Simulation summary

ordered Si0.25Ge0.75O2 (#71) was studied in GGA-PBE, where its atomic volume equals 9.3 Å^3/atom.